{"compound": "Cs4N8TaV3", "space_group": "P-4m2", "method": "PBEsol", "effective mass of electrons [m0]": 0.29}
{"compound": "C16H6Cl2N4", "space_group": "P21/c", "system": "P = 6 GPa", "method": "HSE06+D3(BJ)", "effective mass of electrons [m0]": 1.51}
{"compound": "InSc4N5", "space_group": "I4/m", "system": "-0.75% biaxial strain in the (001) plane", "method": "PBEsol", "effective mass of electrons [m0]": 0.54}
{"compound": "Cd2S3TeZn2", "space_group": "Cm", "method": "r²SCAN", "effective mass of electrons [m0]": 0.15}
{"compound": "SSeSnZn", "space_group": "P3m1", "method": "LAK", "effective mass of electrons [m0]": 0.62}
{"compound": "Ge2H6Pb", "space_group": "C2/m", "method": "r²SCAN", "remark": "doubtful: the gap is so narrow that the bands may be inverted", "effective mass of electrons [m0]": 0.19}
{"compound": "moganite (O2Si)", "system": "uniaxial strain ∥ [100]: -1.5%", "method": "PBEsol", "effective mass of electrons [m0]": 0.50, "experiment": "O2Si (amorphous): electron mass 0.5 m_e (film, tunnelling effective mass, thermally grown thin oxide, Fowler-Nordheim tunnelling)"}
{"compound": "C6H9N3S2", "space_group": "P21", "system": "(001)-plane biaxial strain: +1.2%", "method": "HSE06+D3(BJ)", "effective mass of electrons [m0]": 2.34}
{"compound": "AlCuF4", "space_group": "P-43m", "system": "P = 2 GPa", "method": "r²SCAN", "effective mass of electrons [m0]": 0.55}
{"compound": "C3H5N9", "space_group": "P-1", "method": "r2SCAN+D3(BJ)", "effective mass of electrons [m0]": 2.34}
{"compound": "AgSSeY", "space_group": "P21", "method": "optB88-vdW", "effective mass of electrons [m0]": 0.39}
{"compound": "C14H16Cl2N2O6", "space_group": "P-1", "system": "(100)-plane biaxial strain: -2.4%", "method": "r2SCAN+D4", "remark": "doubtful", "effective mass of electrons [m0]": 7.02}
{"compound": "AgBiSe4Si", "space_group": "I-4", "method": "PBEsol", "effective mass of electrons [m0]": 0.42}
{"compound": "Br2ISc", "space_group": "C2/m", "system": "(001)-plane biaxial strain: +2.4%", "method": "LDA", "remark": "doubtful", "effective mass of electrons [m0]": 1.68}
{"compound": "C9H6AuClN3PS3", "space_group": "P-1", "system": "P = 6 GPa", "method": "rVV10", "remark": "doubtful: the cell isn't fully relaxed", "effective mass of electrons [m0]": 3.41}
{"compound": "Ca2CrO3Cl", "space_group": "P4/nmm", "method": "r2SCAN+rVV10", "remark": "doubtful", "effective mass of electrons [m0]": 0.64}
{"compound": "AuPbSeF", "space_group": "P4/nmm", "method": "HSE06", "effective mass of electrons [m0]": 0.36}
{"compound": "AgAuSe4SiZn", "space_group": "I-4", "method": "r²SCAN", "effective mass of electrons [m0]": 0.08}
{"compound": "HfIrLiSn", "space_group": "F-43m", "method": "BLYP", "remark": "doubtful", "effective mass of electrons [m0]": 4.55}
{"compound": "AlGa3SeTe3", "space_group": "Cm", "method": "SOGGA11", "remark": "doubtful", "effective mass of electrons [m0]": 0.50}
{"compound": "HITeZr", "space_group": "R3m", "method": "rVV10", "effective mass of electrons [m0]": 0.65}
{"compound": "MgPb2Te6Zn3", "space_group": "P3m1", "system": "with the lattice vectors of MgHg2Zn3Te6", "method": "HSE06", "effective mass of electrons [m0]": 0.22}
{"compound": "IrC6N6H3", "space_group": "P-31m", "method": "PBEsol", "remark": "doubtful", "effective mass of electrons [m0]": 1.17}
{"compound": "Ag3HfNaS4", "space_group": "Ima2", "method": "PBEsol", "effective mass of electrons [m0]": 0.40}